When Ba3Sr2CaTe6 (C2/m) (at 600 K) is calculated with r2SCAN+rVV10, the median mean free path of heat carriers is 15 nm, the thermal-conductivity-weighted median phonon group velocity is 1.6 km/s and the median lifetime of heat-carrying phonons is 8.3 ps.